First-principles data

Ga4In3ScO12 (space group C2/m) was studied in HISS+SOC (remark: doubtful: it includes the strain energy of another functional's geometry), where its energy relative to the composition-weighted average of InGaO3 and ScGaO3 in their P63/mmc forms equals 6.500 meV per atom.